Simulation summary

Neutral antisite molybdenum on the niobium sublattice (Mo_Nb) (site 1 of 2) in niobium molybdenum vanadium sulfide (Nb₂MoVS₈) (Pmm2) (24-atom host supercell) was studied in OFR2, where its density of states within about 0.4 eV of the Fermi level equals 0.329 states/eV per atom, its spin polarisation near the Fermi level equals -22.50 %, its net spin moment of the cell equals 3.723 μB and its largest spin moment on one atom equals 1.143 μB.

Within DFT-HSE06, a neutral nitrogen interstitial defect (Nᵢ) in calcium indium silicide (Ca₅InSi₂) (Fmmm) (32-atom simulation cell, with respect to the elemental phases) (remark: doubtful: it includes the strain energy of another functional's geometry) is found to have a formation energy of -0.91 eV.

A (010) slab of silver(II) fluoride (AgF₂) (Pbcn) (15.9 Å thin film) was studied in r²SCAN+rVV10+SOC (remark: doubtful: it includes the strain energy of another functional's geometry), where its surface energy equals 0.97 J/m2.

magnesium yttrium arsenide (Mg₂YAs₂) (P3̄m1) was studied in r²SCAN+D3(BJ)+SOC, where its density of states within about 0.2 eV of the Fermi level equals 0.317 states/eV per atom.

a (100)-oriented intermetallic TiV₆Mn₂ surface (C2/m) (8.8 Å thin film) was studied in DFT-PBEsol, where its work function equals 4.23 eV.

An antimony atom occupying a selenium lattice site (SbSe) (site 2 of 10) in a sheet of hafnium zirconium titanium selenide (Hf₃ZrTiSe₁₀) (substitution level 1/20) was studied in DFT-r2SCAN, where its substitution energy equals 2.67 eV.

Within DFT-PBEsol, intermetallic ZrCu₂Zn₁₀ (P1̄) is found to have a density of states within about 0.4 eV of the Fermi level of 0.286 states/eV per atom.

a (001)-oriented intermetallic CoPd₂ surface (C2/m) (17.8 Å thin film) was studied in DFT-HSE06 (remark: doubtful: it includes the strain energy of another functional's geometry), where its surface energy equals 1.00 J/m2.

Within r²SCAN+SOC, a gold atom occupying a silver lattice site (AuAg) in intermetallic BaMg₂AgZn (I4mm) (substitution level 1/9) is found to have a density of states within about 0.4 eV of the Fermi level of 0.628 states/eV per atom.

Te substituting for Lu in M-type LuTaO4 (C2/c) (1 in 4) was studied in DFT-HSE06, where its computed widest gap near the Fermi level equals 3.179 eV, its computed gap between filled and empty levels equals 0.973 eV, its net spin moment of the cell equals 1 μB and its largest spin moment on one atom equals 0.238 μB.

A chromium atom occupying a platinum lattice site (CrPt) in fluorite-type PtIn₂ (substitution level 1/8) was studied in DFT-r2SCAN, where its density of states within about 0.4 eV of the Fermi level equals 0.402 states/eV per atom, its spin polarisation near the Fermi level equals -3.08 %, its net spin moment of the cell equals 3.957 μB and its largest spin moment on one atom equals 3.857 μB.

Within r²SCAN+rVV10, a tin atom occupying a gallium lattice site (SnGa) (14-fold site) in intermetallic Rh₂NiGa₃ (P4/mmm) (substitution level 1/12) is found to have a density of states within about 0.4 eV of the Fermi level of 0.424 states/eV per atom.

Neutral antisite scandium on the platinum sublattice (ScPt) (site 2 of 2) in intermetallic Sc₅Pt₄Ga (P4/mmm) (40-atom simulation cell, with respect to the elemental phases) was studied in DFT-r2SCAN, where its formation energy equals 2.58 eV.

A neutral palladium vacancy (VPd) (next to 4 Au, 4 Pd and 4 Sn) in intermetallic Pd₂AuSn (P4/mmm) (32-atom simulation cell, with respect to the elemental phases) was studied in optPBE-vdW (remark: doubtful: it includes the strain energy of another functional's geometry), where its formation energy equals 0.65 eV.

Within DFT-HSE06, Rb2NaAlH6 (Fm-3m) is found to have a computed widest gap near the Fermi level of 3.311 eV and a computed gap between filled and empty levels of 3.311 eV.

A (001) slab of zirconium copper germanide (ZrCuGe) (Pnma) (14.6 Å thin film) was studied in DFT-HSE06, where its work function equals 3.32 eV.

Y₂Ru₄BCP₂ (C2/m) was studied in DFT-PBEsol, where its density of states within about 0.4 eV of the Fermi level equals 0.438 states/eV per atom, its shear modulus (Hill average) equals 81.38 GPa, its Young's modulus (Hill average) equals 215.6 GPa, its highest zone-centre vibration of the computed cell equals 906.1 cm⁻¹, its energy of mixing from YRu2CP and YRu2BP in the Cmcm structure equals -1.303 meV/atom and its Poisson's ratio (Hill average) equals 0.324.

Within PET-OMat-S (machine-learned potential), a (112̄0)-oriented intermetallic Mg₄RhPd₂Au surface (R3̄m) (4.5 Å thin film) is found to have a surface energy of 1.03 J/m2.

RuOsTe₂Se₂ (C2) was studied in DFT-r2SCAN, where its volume equals 21.1 Å³/atom.

Within SCAN+rVV10, a sheet of Sb2AsS2 (C2/m) (3 layers) is found to have an electron affinity of 3.82 eV.

Within DFT (LDA), Zr₃Se₂Te₄ (P3̄m1) is found to have a density of states within about 0.4 eV of the Fermi level of 0.317 states/eV per atom.

A neutral Al vacancy (site 3 of 3) in Hf2CoAl8 (P4/mmm) (33-atom cell, from the pure elements) was studied in optB86b-vdW (remark: doubtful: it includes the strain energy of another functional's geometry), where its formation energy equals 1.83 eV.

Within HSEsol, a (101)-oriented Ruddlesden-Popper Sr₃Fe₂O₆ surface (I4/mmm) (11.2 Å thin film) (remark: not the ground state) is found to have a net magnetic moment of 0.91 μB/atom.

Within DFT-r2SCAN, a (0001)-oriented intermetallic Y₄Ru₂Ag surface (R3̄m) (7.7 Å thin film) is found to have a density of states within about 0.2 eV of the Fermi level of 0.546 states/eV per atom.